{"formula": "Fe70B25Nb5 amorphous alloy", "xc": "r2SCAN", "remark": "a learned potential made the glass", "material density [g cm⁻³]": 7.37}